DFT results

the gas-phase reaction Hf(CH3O)3Cp + HOSiH2OSiH2OH → Hf(OSiH2OSiH2OH)(CH3O)3 + CpH (second reactant: a molecular model of a pair of neighbouring silanols; surface modeled: silica) was studied in ωB97M-V//ωB97X-D3(BJ) (remark: not checked against measurements; the new group bends back onto the metal, which a surface may not allow), where its Gibbs energy of reaction at 400 °C and 1 bar equals -34.2 kJ/mol.

the gas-phase reaction Al(CH3CH(CH3)O)(CH3)2 + SiH3NHSiH3 → Al(N(SiH3)2)(CH3)2 + CH3CH(CH3)OH (second reactant: a molecular model of an imide bridge; surface modeled: silicon nitride) was studied in ωB97M-V//ωB97X-D3(BJ) (remark: not checked against measurements), where its Gibbs energy of reaction at 400 °C and 1 bar equals 39.2 kJ/mol.